DFT results

compound; symmetry; case; method; remark; result
BaHfP2; R-3m; neutral Ba vacancy, 28-atom cell; HSEsol; -; electronic density of states near the Fermi level (within about 0.4 eV) 0.255 states/eV per atom
CrO2Sn; R-3m; neutral Cr vacancy, 28-atom cell; optB88-vdW+U; -; "electronic density of states near the Fermi level (within about 0.4 eV) 0.279 states/eV per atom; DOS spin polarization near EF 53.60 %; net magnetic moment of the simulation cell (spin only) 17.11 Bohr magnetons; maximum site-projected spin moment 2.939 Bohr magnetons"
L21 AlCo2Ta; -; Mn incorporated on the Ta sublattice, 1 in 8; DFT (r2SCAN); -; "electronic density of states near the Fermi level (within about 0.4 eV) 0.252 states/eV per atom; DOS spin polarization near EF 95.43 %; net magnetic moment of the simulation cell (spin only) 18 Bohr magnetons; maximum site-projected spin moment 3.555 Bohr magnetons"
CaMnRhP2; I-4m2; neutral Mn-on-P antisite, 25-atom cell; hybrid DFT (HSE06); -; "electronic density of states near the Fermi level (within about 0.4 eV) 0.279 states/eV per atom; DOS spin polarization near EF 17.61 %; net magnetic moment of the simulation cell (spin only) 24.02 Bohr magnetons; maximum site-projected spin moment 3.869 Bohr magnetons"
MoNb5Ti2; I4/mmm; Hf incorporated on the Nb sublattice (14-fold site), 1 in 20; MS0; -; electronic density of states near the Fermi level (within about 0.4 eV) 1.417 states/eV per atom
BaGe3Sr; C2/c; Al incorporated on the Ge sublattice (site 2 of 3), 1 in 18; hybrid DFT (HSE06); -; electronic density of states near the Fermi level (within about 0.4 eV) 0.349 states/eV per atom
Al15Ir8PbTa8; I4mm; -; r2SCAN+SOC; -; electronic density of states near the Fermi level (within about 0.4 eV) 0.267 states/eV per atom
MoSe8TiW2; Pmm2; Te incorporated on the Se sublattice (next to 1 Ti and 2 W), 1 in 16; r2SCAN+rVV10; doubtful: the average over energy may be far from the value at the Fermi level itself, and can even change the other way; electronic density of states near the Fermi level (within about 0.4 eV) 0.292 states/eV per atom
S5Se3TaW3; P1; neutral S vacancy (site 2 of 5), 24-atom cell; r2SCAN+D3(BJ)-ATM; doubtful: the average over energy may be far from the value at the Fermi level itself, and can even change the other way; electronic density of states near the Fermi level (within about 0.4 eV) 0.140 states/eV per atom
CoIrLaSi2; I-4m2; -; r2SCAN-L; -; electronic density of states near the Fermi level (within about 0.4 eV) 0.562 states/eV per atom
Co7Ge; Pmm2; neutral Co vacancy (site 1 of 5), 32-atom cell; SOGGA; -; "electronic density of states near the Fermi level (within about 0.4 eV) 1.173 states/eV per atom; DOS spin polarization near EF -59.97 %; net magnetic moment of the simulation cell (spin only) 40.04 Bohr magnetons; maximum site-projected spin moment 1.679 Bohr magnetons"
AsC4Cd2PTa8; Imm2; -; DFT (r2SCAN); -; "electronic density of states near the Fermi level (within about 0.4 eV) 0.304 states/eV per atom; energy relative to the composition-weighted average of Ta4CdC2As and Ta4CdC2P in their P-6m2 forms 3.611 meV/atom"
In4MgMnS8; R3m; Ga incorporated on the In sublattice (4-fold site), 1 in 8; DFT (r2SCAN); not the ground state; "electronic density of states near the Fermi level (within about 0.4 eV) 0.079 states/eV per atom; DOS spin polarization near EF 94.38 %; net magnetic moment of the simulation cell (spin only) 9.988 Bohr magnetons; maximum site-projected spin moment 4.375 Bohr magnetons"
InO4Sn; I-4m2; Ge incorporated on the Sn sublattice, 1 in 5; DFT (PBEsol); -; electronic density of states near the Fermi level (within about 0.4 eV) 0.965 states/eV per atom
AlAu2Ga3Mn2Rh4Ti4; Fmm2; -; r2SCAN+rVV10; -; "electronic density of states near the Fermi level (within about 0.4 eV) 0.386 states/eV per atom; energy relative to the composition-weighted average of Ti2MnRh2AuGa2 and Ti2MnRh2AuAl2 in their P-4m2 forms -0.410 meV/atom"
SbSn3Y2; I41/amd; Ge incorporated on the Sn sublattice (12-fold site), 1 in 12; DFT (LDA); -; electronic density of states near the Fermi level (within about 0.4 eV) 0.370 states/eV per atom
CoGa4Ir2; R-3m; Ru incorporated on the Ir sublattice, 1 in 8; hybrid DFT (HSE06); -; electronic density of states near the Fermi level (within about 0.4 eV) 0.401 states/eV per atom
Au4Cu3; I4/mmm; neutral Au-on-Cu antisite (13-fold site), 35-atom cell; GAM; -; electronic density of states near the Fermi level (within about 0.4 eV) 0.282 states/eV per atom
Co2Ni2Pd3; R3m; Cu incorporated on the Co sublattice (next to 6 Co and 6 Pd), 12.5% Cu; DFT (PBEsol); -; "electronic density of states near the Fermi level (within about 0.4 eV) 1.256 states/eV per atom; DOS spin polarization near EF -61.86 %; net magnetic moment of the simulation cell (spin only) 21.38 Bohr magnetons; maximum site-projected spin moment 1.972 Bohr magnetons"
PtSc3Si2Zn3; P31m; -; hybrid DFT (HSE06); -; electronic density of states near the Fermi level (within about 0.4 eV) 0.288 states/eV per atom
Ag3Cu4; R3; Li incorporated on the Cu sublattice (site 1 of 2), 12.5% Li; HSE12s; doubtful: the k-mesh, or the interpolation on it, may be too coarse; electronic density of states near the Fermi level (within about 0.4 eV) 0.246 states/eV per atom
SnGe5Si8; R3m; neutral Ge-on-Si antisite (site 1 of 8), 42-atom cell; optB88-vdW; -; electronic density of states near the Fermi level (within about 0.4 eV) 0.090 states/eV per atom
Ti10Ga3As3; P-62m; Nb substituting for Ti (next to 2 As, 3 Ga and 10 Ti), 1 in 20; hybrid DFT (HSE06); -; electronic density of states near the Fermi level (within about 0.4 eV) 0.459 states/eV per atom
L12 Pt3Sn; Pm-3m; Ti incorporated on the Sn sublattice, 1 in 8; mBEEF; -; electronic density of states near the Fermi level (within about 0.4 eV) 0.355 states/eV per atom